Calculated properties

When CuAuS in Cmcm is calculated with r2SCAN meta-GGA, the calculated density is 8.73 g/cc, the energy above the convex hull of competing phases is 54 meV/atom and the cohesive energy per atom is 3.57 eV/atom.